Calculated properties

formula	space group	case	theory	remark	electron effective mass m* [m0]
InB2N3	C2/m	-	LDA	doubtful: the gap is so narrow that the bands may be inverted	0.28
hexagonal ordered AlSe0.5S0.5	P-6m2	-	PBE+D3	-	0.50
rhombohedral indium gallium aluminum nitride In2GaAl2N5	R3m	-	r²SCAN	-	0.16
rock-salt strontium sulphide	-	P = 6 GPa	PBE+D3	-	0.42